Computed values

W3MoGe2Si6 [Pm, #6], +2% [010] uniaxial strain by LDA -> density of states within about 0.4 eV of the Fermi energy 0.164 states/eV per atom
Pt3Ni5Ge3Si5 [Cm, #8], at 9 gigapascals by r2SCAN+rVV10 -> density of states within about 0.4 eV of the Fermi energy 0.282 states/eV per atom
TiCo6Pt5 [Cmmm, #65] by rVV10 -> density of states within about 0.4 eV of the Fermi energy 1.189 states/eV per atom, spin polarisation near the Fermi level -52.75 %, maximum atom-resolved spin moment 1.543 Bohr magnetons
TaRh6Al5 [Cmmm] by r²SCAN -> density of states within about 0.4 eV of the Fermi energy 0.551 states/eV per atom